First-principles data

optB88-vdW//rev-vdW-DF2 predicts that the reaction Mo(CH2CHCH2)Cp(CO)2* → Mo(CH2CHCH2)(CO)2* + (Cp)* on Mo(321) precovered with 1.8 (Cp) per nm² (1.67 nm² of surface per periodic cell) (remark: the same calculation in rev-vdW-DF2 missed its lab check on clean surfaces' barriers; the barrier may be far too high, as the path may not begin at the reactant's lowest pose; a lower path, on which other bonds change too, may exist; only an estimate, as no saddle converged) has a transition-state energy relative to the gas-phase reactant of -0.09 eV.